## clean Ru(0001), reaction TiI4 → TiI3* + I* at a full inhibitor layer of aniline (bound by aniline → C6H6N* + ½ H2; 1.9 per nm²), less one molecule per cell,, surface cell area 1.57 nm²
r2SCAN+rVV10 results
remark: an unconfirmed saddle; other bonds change too
Bader partial charge on the reacting Ru atom in the transition-state structure: 0.01 e
Bader partial charge on the reacting Ti atom in the transition-state structure: 1.42 e
Bader partial charge on the reacting I atom in the transition-state structure: -0.26 e